1. LiMnSe<sub>2</sub> (#156): r2SCAN maximum local magnetic moment 3.91 μB, saturation magnetisation μ_0M_s 0.49 T, magnitude of the spin polarization at the Fermi level 100 %, energy change from FM to the most stable non-FM ordering 28 meV per magnetic atom
2. Li<sub>2</sub>MgSnTe<sub>4</sub> (#121): r2SCAN+rVV10 formation energy from the elements -0.76 eV atom⁻¹